Calculated properties

When BaMg2P2O8 in P-3, no. 147 (-1% (0001) biaxial strain) is calculated with r2SCAN, the me* is 0.53 m_e. We ran PBEsol on Sr4Hf3O10 in I4/mmm, no. 139 and found that its me* is 0.48 m_e.